Calculated properties

At the GFN1-xTB (tight binding) level, 4H-SiC [P6₃mc] ((101̄0) biaxial strain, ε∥ = +1%, ε⊥ = 0) shows a strain energy of 3.511 meV/atom and an average in-plane stress (σxx + σyy)/2 (tensile > 0) of 4.884 GPa. At the PET-OMAD-S (machine-learned potential) level, ordered W₀.₅Mo₀.₅GeSi [Cm] (+2.4% (010) biaxial strain) shows a strain energy of 20.02 meV/atom and an average in-plane stress (σxx + σyy)/2 (tensile > 0) of 9.042 GPa. At the PET-MAD-S 1.6 (machine-learned potential) level, Pb₄Sn₃S₅Se₂ [R3m] (-2% (0001) biaxial strain) shows a strain energy of 4.571 meV/atom and an average in-plane stress (σxx + σyy)/2 (tensile > 0) of -1.361 GPa. According to MACE-MPA-0 (machine-learned potential), Zr₂VRu₃Si₃ [Amm2] (-2.4% (001) biaxial strain) has a strain energy of 18.23 meV/atom and an average in-plane stress (σxx + σyy)/2 (tensile > 0) of -8.231 GPa. According to GGA-PBEsol, AgInI2 [I4/mcm] (+2% biaxial strain in the (110) plane, other dimensions held) has a strain energy of 3.951 meV/atom and an average in-plane stress (σxx + σyy)/2 (tensile > 0) of 0.969 GPa. According to rigid-ion Morse (force field), ordered Mg₀.₅Zn₀.₅O [R3m] ((0001) biaxial strain, ε∥ = +1.5%, ε⊥ = 0) has a strain energy of 5.025 meV/atom and an average in-plane stress (σxx + σyy)/2 (tensile > 0) of 4.368 GPa. At the MACE-MPA-0 (machine-learned potential) level, HfZr2TiO8 [Pm] (-0.5% biaxial strain in the (010) plane) shows a strain energy of 0.505 meV/atom and an average in-plane stress (σxx + σyy)/2 (tensile > 0) of -1.393 GPa. According to GGA-PBEsol, AuGa₃ [Amm2] (+1.5% (001) biaxial strain) (remark: doubtful) has a strain energy of 2.524 meV/atom.